Calculated properties

| Formula | Symmetry | Case | Theory | Remark | Result |
|---|---|---|---|---|---|
| AlSeCl | P3m1 | - | r²SCAN+D3(BJ) | - | calculated band gap 4.15 eV |
| BrCaCsI3K | Imm2 | in the unit cell of CsRbCaBrI3 | HSE06 hybrid DFT | without LO-TO splitting | highest optical phonon frequency at Γ 203 1/cm |